Computed values

Task: estimate the MACE-MPA-0 (machine-learned potential) result for ordered K0.5Rb0.5IO3 (Pm) (remark: doubtful: the cell and its end members may not have kept one structure).
Answer: mixing enthalpy with respect to Pmn21 RbIO3 and Pmn21 KIO3 1.801 meV/atom